compound, case, functional, remark, quadrupole coupling C_Q of ¹⁷O [MHz], field-gradient asymmetry η
amorphous InGaZnO4, "O atom (bonded to 2 In, 1 Ga and 1 Zn; 3.46 Å from the defect) at an O vacancy holding one H (charge -1; as H on metal; the missing O was bonded to 2 In, 1 Ga and 1 Zn; nearest metals In at 1.6 Å, In at 2.0 Å, Zn at 2.2 Å, Ga at 3.3 Å and Ga at 3.4 Å)", r2SCAN, "such values missed their lab check; a learned potential made the glass; metals trap two of the electrons, and in HSE06 such forms are almost never as stable as charge +1", -2.28, 0.58